vdW-DF2 run on atomic N/IrO2(110), clean surface, coverage 0.83 per nm², reacted: NO (with O from the surface, on Ir) (remark: the same calculation in r2SCAN+rVV10 missed its lab check; the thin slab distorts; other products may be lower) finished: ΔE_ads, reactive, from the gas phase (exothermic < 0) = -4.37 eV
HSE06-D3//r²SCAN+rVV10 run on Si(100)-(2×1) with one F on each dimer atom and adsorbed NF3, coverage 0.85 per nm², reacted: split into N (on Si) and 3 × F (on Si), 3 F-N bonds opened (remark: not checked against measurements; other products may be lower) finished: ΔE_ads, reactive, from the gas phase (exothermic < 0) = -12.08 eV
RPBE-D3//r²SCAN+rVV10 run on AlMe2(OiPr) adsorbed on bare monoclinic HfO2(001), coverage 0.95 per nm², reacted: split into AlC4H10O (on Hf and O) and CH3 (on Hf), 1 Al-C bond opened (remark: not checked against measurements; counts from the monomer, though the vapour can be largely dimers; the surface is metastable, as it has a lower form; other products may be lower) finished: ΔE_ads, reactive, from the gas phase (exothermic < 0) = -3.55 eV
r²SCAN+rVV10 run on BCl3 on the bare surface of amorphous Al2O3, coverage 0.90 per nm², reacted: split into BCl2 (on Al and O) and Cl (on Al), 1 B-Cl bond opened (remark: not checked against measurements; one small patch, and a learned potential made the glass; other products may be lower) finished: ΔE_ads, reactive, from the gas phase (exothermic < 0) = -3.24 eV
RPBE run on C2H4 adsorbed on bare TiN(111), ending in Ti, coverage 1.08 per nm², reacted: split into C2H2 (on Ti) and 2 × H (on Ti), 2 C-H bonds opened (remark: the same calculation in r2SCAN+rVV10 missed its lab check; the slab's magnetism is unchecked; other products may be lower) finished: ΔE_ads, reactive, from the gas phase (exothermic < 0) = -3.82 eV
rev-vdW-DF2//r²SCAN+rVV10 run on SiH3(NiPr2)/hydroxylated bixbyite In2O3(111), bridging OH density 3.4 nm⁻², coverage 0.56 per nm², reacted: split into SiH2 (on O) and C6H15N (unbound), 1 Si-H and 1 Si-N bonds opened and 1 N-H bond formed (remark: not checked against measurements; electrons probably enter the slab's conduction band, so it's sensitive to the cell and method; other products may be lower) finished: ΔE_ads, reactive, from the gas phase (exothermic < 0) = -2.34 eV
rev-vdW-DF2//r²SCAN+rVV10 run on MoO2Cl2 on GaN(10-10) with each top-layer Ga capped by one F and each top-layer N by one H, coverage 1.01 per nm², reacted: MoO2FCl2 (with F from the surface, on F and Ga) (remark: not checked against measurements; other products may be lower) finished: ΔE_ads, reactive, from the gas phase (exothermic < 0) = -0.92 eV
rev-vdW-DF2//r²SCAN+rVV10 run on adsorbed HBr on clean anatase-TiO2(001), coverage 0.78 per nm², reacted: split into Br (on Ti) and H (on O), 1 Br-H bond opened (remark: not checked against measurements; the real surface's reconstruction is left out; the surface is metastable, as it has a lower form; other products may be lower) finished: ΔE_ads, reactive, from the gas phase (exothermic < 0) = -2.02 eV
RPBE-D3//r²SCAN+rVV10 run on SF4/monoclinic ZrO2(-111) adsorption system, bare surface, coverage 0.75 per nm², reacted: split into SF3 (on O and Zr) and F (on Zr), 1 S-F bond opened (remark: not checked against measurements; other products may be lower) finished: ΔE_ads, reactive, from the gas phase (exothermic < 0) = -2.26 eV
r²SCAN+rVV10 run on SiH3(NMe2) adsorbed on bare RuO2(110), coverage 0.85 per nm², reacted: split into SiC2H7N (on O and Ru), H (on O) and H (on Ru), 2 Si-H bonds opened (remark: this method missed its lab check; the slab's magnetism is unchecked; the slab's magnetism is probably much exaggerated; other products may be lower) finished: ΔE_ads, reactive, from the gas phase (exothermic < 0) = -4.90 eV
r²SCAN+rVV10 run on SiH2Cl2 on GaAs(110) with full OH coverage of the top Ga atoms and full H coverage of the top As atoms (one per atom), coverage 0.74 per nm², reacted: split into SiOH3Cl (with OH from the surface, unbound) and Cl (on Ga), 1 Si-Cl bond opened (remark: not checked against measurements; the surface is metastable, as it has a lower form; other products may be lower) finished: ΔE_ads, reactive, from the gas phase (exothermic < 0) = -1.71 eV
ωB97M-V//r²SCAN+rVV10 run on HBr adsorbed on clean zinc-blende ZnS(110), coverage 0.82 per nm², reacted: split into Br (on Zn) and H (on S), 1 Br-H bond opened (remark: the same calculation in r2SCAN+rVV10 missed its lab check; other products may be lower) finished: ΔE_ads, reactive, from the gas phase (exothermic < 0) = -0.51 eV
r²SCAN+rVV10 run on W(CO)6 on the bare aluminum (111) surface, coverage 0.91 per nm², reacted: split into WC6O5 (on Al) and O (on Al), 1 C-O bond opened (remark: this method missed its lab check; other products may be lower) finished: ΔE_ads, reactive, from the gas phase (exothermic < 0) = -3.04 eV
r²SCAN+rVV10 run on SiHCl3 on the (0001) face of hydroxylated hexagonal La2O3 with 10.0 OH/nm², coverage 0.83 per nm², reacted: split into SiHCl2 (on O) and Cl (on La), 1 Si-Cl bond opened (remark: not checked against measurements; one of several forms of this termination; the surface is metastable, as it has a lower form; other products may be lower) finished: ΔE_ads, reactive, from the gas phase (exothermic < 0) = -2.82 eV
vdW-DF2 run on SiBr4 on a distorted clean cubic TaN(100) surface, coverage 0.65 per nm², reacted: split into SiBr2 (on N and Ta) and 2 × Br (on Ta), 2 Br-Si bonds opened (remark: the same calculation in r2SCAN+rVV10 missed its lab check; the thin slab distorts; the surface is metastable, as it has a lower form; other products may be lower) finished: ΔE_ads, reactive, from the gas phase (exothermic < 0) = -4.45 eV
ωB97M-V//r²SCAN+rVV10 run on Cl2 adsorbed on germanium (100)-(2×1) with one OH and one H on every dimer, the OH groups lined up on the same side of the row, coverage 0.78 per nm², reacted: split into Cl (on Ge) and Cl (unbound), 1 Cl-Cl bond opened (remark: not checked against measurements; other products may be lower) finished: ΔE_ads, reactive, from the gas phase (exothermic < 0) = -3.01 eV